{"formula": "NiAl", "sg": "#221", "case": "self-supporting film (orientation (110), thickness 0.2 nm), 1 ML, T = 300 K, I ∥ [1-10]", "xc": "r²SCAN", "remark": "not checked against measurements", "conductance per unit width in the ballistic limit [G₀/nm]": 4.15, "ballistic conductance per unit cross-sectional area [×10¹⁵ S/m²]": 1.59, "ballistic G/A as a fraction of the bulk value": 1.54, "conductivity relative to bulk at the same constant relaxation time": 1.90}
{"formula": "RuAl", "sg": "Pm-3m", "case": "free-standing 2.95 nm thick (110) film, 14 atomic layers, 300 K, current along [001]", "xc": "r²SCAN", "remark": "not checked against measurements; magnetic here, unlike the bulk, perhaps spuriously; functionals differ widely on its moments", "G_ball/W (ΔE_F = -0.2 eV) [G₀/nm]": 47.5, "G_ball/W (ΔE_F = -0.1 eV) [G₀/nm]": 45.6, "G_ball/W (ΔE_F = +0.1 eV) [G₀/nm]": 41.9, "G_ball/W (ΔE_F = +0.2 eV) [G₀/nm]": 37.2}
{"formula": "Rh", "sg": "#225", "case": "self-supporting film (orientation (100), thickness 0.76 nm), 4 atomic layers thick, top surface covered by an ordered fluorine overlayer at 6.9 atoms nm⁻², T = 300 K, current ∥ [001]", "xc": "r²SCAN", "remark": "not checked against measurements; magnetic here, unlike the bulk, perhaps spuriously; functionals differ widely on its moments", "conductance per unit width in the ballistic limit [G₀/nm]": 14.5, "ballistic conductance per unit cross-sectional area [×10¹⁵ S/m²]": 1.47, "ballistic G/A as a fraction of the bulk value": 0.619, "conductivity relative to bulk at the same constant relaxation time": 0.362, "percentage of ballistic conductance carried by majority-spin electrons [%]": 46, "ballistic conductance normalized to the clean-film value in the same crystallographic direction": 0.830}
{"formula": "Os", "sg": "#194", "case": "self-supporting film (orientation (0001), thickness 2.38 nm), 11-monolayer film, J ∥ [1-100], 300 K", "xc": "PBEsol + non-self-consistent spin-orbit coupling on rescaled r2SCAN geometries", "remark": "not checked against measurements", "conductance per unit width in the ballistic limit [G₀/nm]": 36.3, "ballistic conductance per unit cross-sectional area [×10¹⁵ S/m²]": 1.19, "ballistic G/A as a fraction of the bulk value": 1.09, "conductivity relative to bulk at the same constant relaxation time": 0.975}
{"formula": "CoSi2", "sg": "#225", "case": "self-supporting film (orientation (111), thickness 1.84 nm), conduction along [1-21] at 300 K, slab of 18 atomic layers cleaved to leave Si 0.77 Å above the underlying Co plane on each face, ordered array of 8.2 F adatoms per nm² on the upper face", "xc": "r²SCAN", "remark": "not checked against measurements; partly reconstructed from the ideal cut", "conductance per unit width in the ballistic limit [G₀/nm]": 16.9, "ballistic conductance per unit cross-sectional area [×10¹⁵ S/m²]": 0.710, "ballistic G/A as a fraction of the bulk value": 0.874, "conductivity relative to bulk at the same constant relaxation time": 0.726, "ballistic conductance normalized to the clean-film value in the same crystallographic direction": 0.873}
{"formula": "TiSi2", "sg": "#70", "case": "self-supporting film (orientation (001), thickness 1.07 nm), slab of 5 atomic planes at 300 K, current flow parallel to [100], indexed with a shortest and c longest", "xc": "PBEsol on rescaled r2SCAN geometries", "remark": "not checked against measurements; functionals differ widely on its moments", "G_ball/W (ΔE_F = -0.2 eV) [G₀/nm]": 5.79, "G_ball/W (ΔE_F = -0.1 eV) [G₀/nm]": 5.95, "G_ball/W (ΔE_F = +0.1 eV) [G₀/nm]": 7.92, "G_ball/W (ΔE_F = +0.2 eV) [G₀/nm]": 8.82}
{"formula": "WC", "sg": "P-6m2", "case": "free-standing 1.26 nm thick (10-10) film, 10 atomic layers, unlike faces with the top one C-terminated, 300 K, current along [0001]", "xc": "PBEsol on rescaled r2SCAN geometries", "remark": "not checked against measurements; functionals differ widely on its moments", "conductance per unit width in the ballistic limit [G₀/nm]": 10.6, "ballistic conductance per unit cross-sectional area [×10¹⁵ S/m²]": 0.656, "ballistic G/A as a fraction of the bulk value": 2.68, "conductivity relative to bulk at the same constant relaxation time": 2.09}
{"formula": "MoP", "sg": "#187", "case": "self-supporting film (orientation (10-10), thickness 1.12 nm), 8-atomic-layer slab with inequivalent surfaces, ordered N overlayer adsorbed on the P-terminated top at a coverage of 9.7 atoms nm⁻², current in the [0001] direction at 300 K", "xc": "r²SCAN", "remark": "not checked against measurements; the adsorbed layer is unstable against desorbing as molecules", "conductance per unit width in the ballistic limit [G₀/nm]": 8.56, "ballistic conductance per unit cross-sectional area [×10¹⁵ S/m²]": 0.592, "ballistic G/A as a fraction of the bulk value": 0.806, "conductivity relative to bulk at the same constant relaxation time": 0.742, "ballistic conductance normalized to the clean-film value in the same crystallographic direction": 1.06}
{"formula": "WSi2", "sg": "#139", "case": "self-supporting film (orientation (110), thickness 0.91 nm), 4-monolayer film, J ∥ [1-10], 300 K", "xc": "RPBE on rescaled r2SCAN geometries", "remark": "not checked against measurements", "G_ball/W (ΔE_F = -0.2 eV) [G₀/nm]": 7.67, "G_ball/W (ΔE_F = -0.1 eV) [G₀/nm]": 7.31, "G_ball/W (ΔE_F = +0.1 eV) [G₀/nm]": 6.13, "G_ball/W (ΔE_F = +0.2 eV) [G₀/nm]": 5.70}
{"formula": "MoSi2", "sg": "#139", "case": "self-supporting film (orientation (110), thickness 1.13 nm), 5 atomic layers thick, top surface covered by an ordered nitrogen overlayer at 5.6 atoms nm⁻², T = 300 K, current ∥ [1-10]", "xc": "r²SCAN", "remark": "not checked against measurements", "conductance per unit width in the ballistic limit [G₀/nm]": 3.40, "ballistic conductance per unit cross-sectional area [×10¹⁵ S/m²]": 0.232, "ballistic G/A as a fraction of the bulk value": 2.07, "conductivity relative to bulk at the same constant relaxation time": 0.935, "ballistic conductance normalized to the clean-film value in the same crystallographic direction": 0.608}
{"formula": "Cu", "sg": "#225", "case": "self-supporting film (orientation (110), thickness 0.76 nm), 6-monolayer film, J ∥ [001], 300 K", "xc": "PBEsol on rescaled r2SCAN geometries", "remark": "not checked against measurements", "conductance per unit width in the ballistic limit [G₀/nm]": 10.3, "ballistic conductance per unit cross-sectional area [×10¹⁵ S/m²]": 1.06, "ballistic G/A as a fraction of the bulk value": 0.947, "conductivity relative to bulk at the same constant relaxation time": 0.772}
{"formula": "NbAs", "sg": "#109", "case": "self-supporting film (orientation (001), thickness 0.59 nm), non-symmetric slab, 4 layers of atoms, niobium-terminated upper face decorated with ordered hydrogen adatoms (8.3 nm⁻²), at 300 K, current parallel to the less resistive <100> axis in the film plane", "xc": "RPBE on rescaled r2SCAN geometries", "remark": "not checked against measurements; functionals differ widely on its moments", "conductance per unit width in the ballistic limit [G₀/nm]": 3.49, "ballistic conductance per unit cross-sectional area [×10¹⁵ S/m²]": 0.455, "ballistic G/A as a fraction of the bulk value": 8.51, "conductivity relative to bulk at the same constant relaxation time": 5.52, "percentage of ballistic conductance carried by majority-spin electrons [%]": 52, "ballistic conductance normalized to the clean-film value in the same crystallographic direction": 1.26}
{"formula": "RuSi", "sg": "#221", "case": "self-supporting film (orientation (100), thickness 1.9 nm), 13 atomic layers thick, Si-terminated top and bottom, current in the [011] direction at 300 K", "xc": "RPBE on rescaled r2SCAN geometries", "remark": "not checked against measurements", "G_ball/W (ΔE_F = -0.2 eV) [G₀/nm]": 14.3, "G_ball/W (ΔE_F = -0.1 eV) [G₀/nm]": 15.3, "G_ball/W (ΔE_F = +0.1 eV) [G₀/nm]": 14.1, "G_ball/W (ΔE_F = +0.2 eV) [G₀/nm]": 12.1}
{"formula": "PtAl", "sg": "#198", "case": "self-supporting film (orientation (100), thickness 2.93 nm), 24 atomic layers, both surfaces Al/Pt-terminated and cut 0.92 Å above the next Al/Pt plane, T = 300 K, transport along the lower-conductivity in-plane <100> direction", "xc": "r²SCAN", "remark": "not checked against measurements", "conductance per unit width in the ballistic limit [G₀/nm]": 6.40, "ballistic conductance per unit cross-sectional area [×10¹⁵ S/m²]": 0.170, "ballistic G/A as a fraction of the bulk value": 0.838, "conductivity relative to bulk at the same constant relaxation time": 0.857}
{"formula": "RhAl", "sg": "Pm-3m", "case": "free-standing 1.8 nm thick (111) film, 21 atomic layers, both faces Al-terminated, 300 K, current along [1-21]", "xc": "r²SCAN", "remark": "not checked against measurements", "conductance per unit width in the ballistic limit [G₀/nm]": 10.4, "ballistic conductance per unit cross-sectional area [×10¹⁵ S/m²]": 0.447, "ballistic G/A as a fraction of the bulk value": 1.05, "conductivity relative to bulk at the same constant relaxation time": 0.798}
{"formula": "Ir", "sg": "#225", "case": "self-supporting film (orientation (110), thickness 0.41 nm), 3-monolayer film, J ∥ [1-10], 300 K", "xc": "r²SCAN", "remark": "not checked against measurements", "G_ball/W (ΔE_F = -0.2 eV) [G₀/nm]": 8.47, "G_ball/W (ΔE_F = -0.1 eV) [G₀/nm]": 7.67, "G_ball/W (ΔE_F = +0.1 eV) [G₀/nm]": 11.7, "G_ball/W (ΔE_F = +0.2 eV) [G₀/nm]": 11.9}
{"formula": "CoSi", "sg": "P213", "case": "free-standing 0.66 nm thick (100) film, 12 atomic layers, both faces Co/Si-terminated and cut 0.87 Å above the next Co/Si layer, 300 K, current along the more conductive in-plane <100> axis", "xc": "PBEsol on rescaled r2SCAN geometries", "remark": "not checked against measurements; functionals differ widely on its moments", "G_ball/W (ΔE_F = -0.2 eV) [G₀/nm]": 2.85, "G_ball/W (ΔE_F = -0.1 eV) [G₀/nm]": 2.98, "G_ball/W (ΔE_F = +0.1 eV) [G₀/nm]": 3.57, "G_ball/W (ΔE_F = +0.2 eV) [G₀/nm]": 3.33}
{"formula": "Mo", "sg": "#229", "case": "self-supporting film (orientation (111), thickness 3 nm), 33-monolayer film, J ∥ [1-21], 300 K", "xc": "PBEsol + non-self-consistent spin-orbit coupling on rescaled r2SCAN geometries", "remark": "not checked against measurements", "conductance per unit width in the ballistic limit [G₀/nm]": 19.5, "ballistic conductance per unit cross-sectional area [×10¹⁵ S/m²]": 0.506, "ballistic G/A as a fraction of the bulk value": 0.400, "conductivity relative to bulk at the same constant relaxation time": 0.184}
{"formula": "Al3Sc", "sg": "#221", "case": "self-supporting film (orientation (111), thickness 0.71 nm), 3-monolayer film, J ∥ [10-1], 300 K", "xc": "r²SCAN", "remark": "not checked against measurements; very sensitive to the Fermi level", "G_ball/W (ΔE_F = -0.2 eV) [G₀/nm]": 4.48, "G_ball/W (ΔE_F = -0.1 eV) [G₀/nm]": 2.52, "G_ball/W (ΔE_F = +0.1 eV) [G₀/nm]": 4.41, "G_ball/W (ΔE_F = +0.2 eV) [G₀/nm]": 5.38}
{"formula": "CuAl2", "sg": "#140", "case": "self-supporting film (orientation (101), thickness 0.75 nm), 12 atomic planes, Al termination top and bottom, bulk-truncated d_12(Al–Cu) = 0.34 Å, 300 K, I ∥ [010]", "xc": "RPBE on rescaled r2SCAN geometries", "remark": "not checked against measurements", "conductance per unit width in the ballistic limit [G₀/nm]": 6.54, "ballistic conductance per unit cross-sectional area [×10¹⁵ S/m²]": 0.664, "ballistic G/A as a fraction of the bulk value": 0.704, "conductivity relative to bulk at the same constant relaxation time": 0.476}
{"formula": "IrAl", "sg": "#221", "case": "self-supporting film (orientation (110), thickness 1.06 nm), 5 atomic layers thick, top surface covered by an ordered fluorine overlayer at 7.9 atoms nm⁻², T = 300 K, current ∥ [1-10]", "xc": "PBEsol on rescaled r2SCAN geometries", "remark": "not checked against measurements", "G_ball/W (ΔE_F = -0.2 eV) [G₀/nm]": 5.42, "G_ball/W (ΔE_F = -0.1 eV) [G₀/nm]": 5.17, "G_ball/W (ΔE_F = +0.1 eV) [G₀/nm]": 4.72, "G_ball/W (ΔE_F = +0.2 eV) [G₀/nm]": 4.19}
{"formula": "Ag", "sg": "#225", "case": "self-supporting film (orientation (111), thickness 0.47 nm), 2-monolayer film, J ∥ [10-1], 300 K", "xc": "r²SCAN", "remark": "not checked against measurements", "conductance per unit width in the ballistic limit [G₀/nm]": 5.95, "ballistic conductance per unit cross-sectional area [×10¹⁵ S/m²]": 0.972, "ballistic G/A as a fraction of the bulk value": 1.07, "conductivity relative to bulk at the same constant relaxation time": 1.05}
{"formula": "Ru2Si", "sg": "#62", "case": "self-supporting film (orientation (100), thickness 0.44 nm), 10 atomic planes, Ru termination top and bottom, bulk-truncated d_12(Ru–Si) = 0.18 Å, 300 K, I ∥ [010]", "xc": "RPBE on rescaled r2SCAN geometries", "remark": "not checked against measurements; functionals differ widely on its moments", "G_ball/W (ΔE_F = -0.2 eV) [G₀/nm]": 5.36, "G_ball/W (ΔE_F = -0.1 eV) [G₀/nm]": 5.38, "G_ball/W (ΔE_F = +0.1 eV) [G₀/nm]": 4.51, "G_ball/W (ΔE_F = +0.2 eV) [G₀/nm]": 3.80}
{"formula": "TaAs", "sg": "#109", "case": "self-supporting film (orientation (001), thickness 1.76 nm), 12 atomic layers thick, inequivalent surfaces, Ta termination on top, in-plane current along the less conductive <100> direction at 300 K", "xc": "r²SCAN", "remark": "not checked against measurements; magnetic here, unlike the bulk, perhaps spuriously", "conductance per unit width in the ballistic limit [G₀/nm]": 5.29, "ballistic conductance per unit cross-sectional area [×10¹⁵ S/m²]": 0.233, "ballistic G/A as a fraction of the bulk value": 5.71, "conductivity relative to bulk at the same constant relaxation time": 3.89, "percentage of ballistic conductance carried by majority-spin electrons [%]": 46}